Calculated properties

Na2TaNbO6 (space group P4/mmm, #123) by GGA-PBE => second-order elastic constant C33 422.2 GPa, second-order elastic constant C44 76.89 GPa, Poisson's ratio (Voigt–Reuss–Hill average) 0.260, longitudinal sound speed in the polycrystalline material 7.780 km s⁻¹, polycrystalline shear wave velocity 4.433 km s⁻¹, Debye temperature (elastic) 630.6 K
WNbS2Se2 (space group P3m1) by rev-vdW-DF2 => second-order elastic constant C33 57.11 GPa, second-order elastic constant C44 12.69 GPa, Poisson's ratio (Voigt–Reuss–Hill average) 0.245
V2MnCoSb2 (space group R3m, #160) by GGA-PBE => second-order elastic constant C33 229.8 GPa, second-order elastic constant C44 70.27 GPa
chalcopyrite LiInS2 by r²SCAN+D3(BJ) => second-order elastic constant C33 61.37 GPa, second-order elastic constant C44 27.89 GPa, Poisson's ratio (Voigt–Reuss–Hill average) 0.319, longitudinal sound speed in the polycrystalline material 4.384 km s⁻¹, polycrystalline shear wave velocity 2.262 km s⁻¹, Debye temperature (elastic) 267.5 K
Ag3CuI4 (space group R-3m, #166) by GFN1-xTB (tight binding) => second-order elastic constant C33 82.68 GPa, second-order elastic constant C44 23.78 GPa
ScGa2AlO6 (space group R3, #146) by GGA-PBE => second-order elastic constant C33 297.6 GPa, second-order elastic constant C44 79.62 GPa, Poisson's ratio (Voigt–Reuss–Hill average) 0.300, longitudinal sound speed in the polycrystalline material 7.858 km s⁻¹, polycrystalline shear wave velocity 4.197 km s⁻¹, Debye temperature (elastic) 644.2 K
lonsdaleite (C) by GGA-PBEsol => second-order elastic constant C33 1346 GPa, second-order elastic constant C44 464.6 GPa, Poisson's ratio (Voigt–Reuss–Hill average) 0.077, hardness (Vickers, empirical estimate) 80.91 GPa, longitudinal sound speed in the polycrystalline material 18.13 km s⁻¹, polycrystalline shear wave velocity 12.28 km s⁻¹; vs measured: C (diamond, Fd-3m): Poisson's ratio = 0.07 (CVD), Vickers hardness = 10000 kgf/mm² (natural), longitudinal speed of sound = 18.2 km/s (298 K), transverse speed of sound = 12.8 km/s
GaInN2 (space group R-3m, #166) by GGA-PBE => second-order elastic constant C33 381.1 GPa, second-order elastic constant C44 95.57 GPa, Poisson's ratio (Voigt–Reuss–Hill average) 0.356, longitudinal sound speed in the polycrystalline material 5.727 km s⁻¹, polycrystalline shear wave velocity 2.704 km s⁻¹, Debye temperature (elastic) 402.6 K
BSb (space group P63mc) by GGA-PBE => second-order elastic constant C33 254.0 GPa, second-order elastic constant C44 71.16 GPa, Poisson's ratio (Voigt–Reuss–Hill average) 0.163, hardness (Vickers, empirical estimate) 12.97 GPa, longitudinal sound speed in the polycrystalline material 5.964 km s⁻¹, polycrystalline shear wave velocity 3.784 km s⁻¹
wurtzite ZnTe by GGA-PBEsol => second-order elastic constant C33 98.68 GPa, second-order elastic constant C44 19.53 GPa
MgZnGe2O6 (space group R3, #146) by GGA-PBEsol => second-order elastic constant C33 270.6 GPa, second-order elastic constant C44 55.63 GPa
LuPd4P2 (space group P42/mnm, #136) by GGA-PBEsol => second-order elastic constant C33 191.1 GPa, second-order elastic constant C44 67.88 GPa, Poisson's ratio (Voigt–Reuss–Hill average) 0.416, longitudinal sound speed in the polycrystalline material 4.508 km s⁻¹, polycrystalline shear wave velocity 1.709 km s⁻¹, Debye temperature (elastic) 232.0 K